DFT results

Formula, Space group, System, Theory, Remark, Result
SrMgS2O8, R-3, +1.5% biaxial strain in the (0001) plane, HISS, -, theoretical lowest direct band-gap energy E_dir 9.365 eV; strain energy 2.086 meV/atom; ⟨σ∥⟩ (tension positive) 1.858 GPa
CaMgAgGa, F-43m, -, DFT-r2SCAN, -, EPC constant λ 0.673; mean free path le of conduction electrons at 300 K 5.618 nm
Ge4SSe2Te, C2/m, -, r2SCAN+SOC, -, theoretical lowest direct band-gap energy E_dir 0.163 eV
cubic zirconium carbide, -, "+2% uniaxial strain along [111], other dimensions held", DFT-r2SCAN, -, mean nearest-neighbour distance 2.372 Å; shortest C nearest-neighbour distance 2.372 Å; longest C bond length in the first coordination shell 2.372 Å
Sn4PbSe5, I4/m, at 8 GPa, DFT (LDA), -, lowest optical phonon frequency at Γ (imaginary shown as negative) 47.76 cm-1
TiNbTaC3, Imm2, -, DFT-PBEsol, -, ΔHf -0.79 eV/atom
ScPbO2Cl, I4mm, -, DFT-PBEsol, -, lowest optical phonon frequency at Γ (imaginary shown as negative) -39.11 cm-1; ⟨ε∞⟩ 5.381; mean long-wavelength refractive index 2.320
AuS2I, C2221, -, rev-vdW-DF2, -, ΔHf -0.17 eV/atom
rock-salt magnesium selenide, Fm-3m, -, DFT-r2SCAN, -, mean atomic volume 20.5 Å³ per atom
MgPb2ZnTe4, R3m, -, DFT-PBEsol, -, mean atomic volume 36.8 Å³ per atom
In3Ga2As5, R3m, -1.5% biaxial strain in the (0001) plane, DFT-r2SCAN, doubtful: the gap is so narrow that the bands may be crossed or inverted, theoretical lowest direct band-gap energy E_dir 0.088 eV
LiIBr2, P63/mmc, -, DFT-r2SCAN, doubtful, ⟨ε∞⟩ 4.438; mean long-wavelength refractive index 2.107
Y2CoCuC, P4/mmm, on the lattice of Y2CoPdC, optB88-vdW, -, magnetization M 0.00 μ_B/atom
Cs2Ga2As2O, C2/m, -, PBE0, without LO-TO splitting, ω_max(Γ) 650 cm-1
YHfIr2, P4/mmm, -, SevenNet-l3i5 (machine-learned potential), -, lowest optical phonon frequency at Γ (imaginary shown as negative) 61.30 cm-1
Ti2Ta2Ru, I4/mmm, -, DFT-HSE06, -, theoretical electronic band gap 0.00 eV
Ti2SnS5Te, P1, -, r2SCAN+D3(BJ), -, mean atomic volume 22.5 Å³ per atom
LaAgSn, P63mc, -, DFT-PBEsol, -, electronic density of states near the Fermi level (within about 0.2 eV) 0.187 states/eV per atom
K3NaC4N4, Pm, -, DFT-PBEsol, -, conduction-band effective mass 1.82 m_0
Li2CaTiO4, I-42m, -, MACE-MPA-0 (machine-learned potential), without LO-TO splitting, ω_max(Γ) 682 cm-1
MgTaRh2, Fm-3m, -, rSCAN, -, mean atomic volume 15.2 Å³ per atom
Zr4CN3, R-3m, +4.5% shear strain between [0001] and [1-100], DFT-HSE06, -, electronic density of states near the Fermi level (within about 0.2 eV) 0.248 states/eV per atom; strain energy 14.52 meV/atom; shear stress σs 8.469 GPa
rock-salt ZrN, Fm-3m, -, OFR2, -, electronic density of states near the Fermi level (within about 0.2 eV) 0.331 states/eV per atom; Fermi velocity averaged over the Fermi surface 10.21 10⁵ m/s
MgSiPAs, I212121, -, LDA+SOC, -, hole effective mass (harmonic mean over directions) 0.274 m_0
CrZnAl2, I-4m2, on the lattice of WZnAl2, DFT-PBEsol, -, magnetization M 0.00 μ_B/atom
HfCoZn, Cmcm, -, MACE-MPA-0 (machine-learned potential), -, Hill shear modulus 71.38 GPa; VRH-averaged elastic modulus E 185.4 GPa; Poisson's ratio (Hill) 0.299; polycrystalline longitudinal sound velocity 4.733 km/s; polycrystalline transverse sound velocity 2.536 km/s; elastic-constant Debye temperature TD 341.1 K
In6NP4As, P3m1, at 1 GPa, DFT-PBEsol, without LO-TO splitting, ω_max(Γ) 492 cm-1
Na3IF2, P-3m1, -, SOGGA11, -, lowest optical phonon frequency at Γ (imaginary shown as negative) 61.91 cm-1; ⟨ε∞⟩ 2.454; mean long-wavelength refractive index 1.566
RbO3Cl, R3m, -, DFT-PBEsol, -, lowest optical phonon frequency at Γ (imaginary shown as negative) 74.19 cm-1
Ca2CoNiIn4, Amm2, on the lattice of Ca2NiAuIn4, DFT-r2SCAN, -, mean nearest-neighbour distance 2.777 Å; average of the 9 shortest interatomic distances from the Co site 2.893 Å
lutetium hafnate, C2/m, -, r2SCAN+D3(BJ)-ATM, -, ΔHf -3.74 eV/atom
HgSnGaF6, P3, -, r2SCAN+rVV10, -, theoretical electronic band gap 0.00 eV